DFT results

Q: What does r²SCAN give for Mg₃BN₃ (P6₃/mmc)?
A: The E_f is -1.0 eV per atom.